Formula & Space group & Functional & Remark & Result \\
\hline
BiFePtO6 & P-31c, No. 163 & HSE & - & calculated Eg (direct) 0.37 eV \\
Tl2CeUO6 & Fm-3m, No. 225 & HSE & - & calculated Eg (direct) 2.73 eV; calculated electronic band gap Eg with SOC included 2.46 eV; calculated minimum direct band gap with spin-orbit coupling 2.46 eV \\
Er(SeO3)Cl & Pnma, No. 62 & HSE & 4f levels left out & calculated Eg (direct) 6.10 eV \\
Rb2CoSe2 & Ibam, No. 72 & HSE & - & calculated Eg (direct) 3.44 eV \\
C20H12N2O4Pb & P-1, No. 2 & HSE & - & calculated Eg (direct) 3.41 eV; calculated electronic band gap Eg with SOC included 3.39 eV; calculated minimum direct band gap with spin-orbit coupling 3.39 eV \\
KCePuS4 & Imma, No. 74 & HSE & - & calculated Eg (direct) 0.84 eV \\
YAsOSe2 & P4/nmm, No. 129 & HSE & - & calculated Eg (direct) 0.27 eV; calculated electronic band gap Eg with SOC included 0.23 eV; calculated minimum direct band gap with spin-orbit coupling 0.23 eV \\
ZnPtF6 & P-31c, No. 163 & HSE & - & calculated Eg (direct) 4.35 eV; calculated electronic band gap Eg with SOC included 4.15 eV; calculated minimum direct band gap with spin-orbit coupling 4.24 eV \\
Ag2Cr2O7 & C2/m, No. 12 & HSE & - & calculated Eg (direct) 2.14 eV; calculated electronic band gap Eg with SOC included 1.98 eV \\
Cs3CaHg2F9 & P-3m1, No. 164 & HSE & - & calculated Eg (direct) 4.04 eV; calculated electronic band gap Eg with SOC included 3.93 eV; calculated minimum direct band gap with spin-orbit coupling 3.93 eV \\
K2Na2NpS4 & C2/m & HSE & - & calculated Eg (direct) 2.78 eV \\
Cs2PaBr6 & Fm-3m, No. 225 & r2SCAN+rVV10 & - & calculated Eg (direct) 1.22 eV; calculated electronic band gap Eg with SOC included 1.04 eV \\
Ba4ZrSe6 & R-3c, No. 167 & HSE & - & calculated Eg (direct) 2.36 eV; calculated electronic band gap Eg with SOC included 2.14 eV; calculated minimum direct band gap with spin-orbit coupling 2.23 eV \\
Na4Mg(SCN)6 & P-31c, No. 163 & HSE & - & calculated Eg (direct) 5.46 eV; calculated electronic band gap Eg with SOC included 5.40 eV \\
filled skutterudite ThFe4P12 & - & HSE & - & calculated Eg (direct) 1.27 eV; calculated electronic band gap Eg with SOC included 1.07 eV; calculated minimum direct band gap with spin-orbit coupling 1.26 eV \\
C30H44P2PtS2 & P-1 & HSE & - & calculated Eg (direct) 3.62 eV; calculated electronic band gap Eg with SOC included 3.58 eV; calculated minimum direct band gap with spin-orbit coupling 3.60 eV \\